First-principles data

r²SCAN predicts that BAs (F-43m) (pure shear stress on the (001) plane in the [110] direction) has a bond distance r_B–As (bond with the largest elongation, shear strain 0%) of 2.072 angstrom, a bond distance r_B–As (bond with the largest elongation, shear strain 1.4%) of 2.082 angstrom, a bond distance r_B–As (bond with the largest elongation, shear strain 3.5%) of 2.097 angstrom, a bond distance r_B–As (bond with the largest elongation, shear strain 7%) of 2.123 angstrom, a bond distance r_B–As (bond with the largest elongation, shear strain 10.5%) of 2.153 angstrom and a bond distance r_B–As (bond with the largest elongation, shear strain 14%) of 2.188 angstrom.